Calculated properties

With r2SCAN+U, we obtain for HfMoO4 (I41/amd) a minimum Mo–O interatomic distance of 2.15 Å and a minimum Hf–O interatomic distance of 2.18 Å. With r2SCAN, we obtain for Ca6GeO8 (Fm-3m) (at 300 K) a wavenumber below which vibrational modes carry 50% of the heat current of 78 cm⁻¹ and a wavenumber below which vibrational modes carry 90% of the heat current of 215 cm⁻¹.